r²SCAN molecular dynamics gives the recoil ejection of AlF from the surface of initially bare α-Al2O3(0001), then modified (O replaced by 2 F: 7.3 per nm²) (kick along the outward normal to the group AlF as a whole with ligands that it shared with its neighbours, which has 2 Al-O, 3 Al-F and 1 F-Al bonds to the surface and whose Al lies 1.30 Å below the highest atom, 1.37 nm² cell at 0 K) (remark: not checked against measurements; may be off, as the trajectory didn't conserve energy well) an estimated final outward KE of escaped AlF₃ following a recoil of 8.921 eV of 0.06 eV.